| formula | symmetry | case | method | remark | electron effective mass m* [m0] |
|---|---|---|---|---|---|
| tetragonal AlNaSe2 | I-42d | - | DFT-PBEsol | - | 0.21 |
| rhombohedral BiLi2TlCl6 | R-3 | 1 GPa | GLLB-SC | - | 0.90 |
| rhombohedral TlHgN3O6 | R3 | - | DFT-PBEsol | - | 0.45 |
| hexagonal Sb2O3 | P6_3mc | - | DFT-PBEsol | - | 0.40 |
| rhombohedral Ga2B2P3Sb | R3m | - | DFT-HSE06 | doubtful | 0.34 |
| hexagonal InScS2 | P6_3/mmc | (10-10) in-plane biaxial strain of +1%, no out-of-plane cell relaxation | MGGAC | - | 0.44 |
| rhombohedral InGeTe3 | R-3 | - | rev-vdW-DF2 | doubtful: the gap is so narrow that the bands may be inverted | 0.07 |
| Pb4Se3Te | - | nanosheet | DFT (LDA) | doubtful | 0.12 |
| triclinic C6H22Br4N2Sn | P-1 | - | HSE06+D3(BJ) | - | 0.87 |
| NaBaCdBi | F-43m | - | TASK | - | 0.19 |
| ScB4N5 | I-4 | - | DFT-r2SCAN | doubtful | 0.81 |
| hexagonal Xe | P6_3/mmc | 4.5 GPa | EV93 | - | 0.53 |